Compound, Space group, Functional, Magnetic moment per atom [Bohr magnetons per atom]
RbSnI3, Pnma, r²SCAN, 0.00
Rb2MnV2O6Cl2, Cm, r²SCAN+U, 0.00
yttrium scandium selenide (YScSe3), Pnma, r²SCAN, 0.00
La4Te3I, C2/m, r²SCAN, 0.00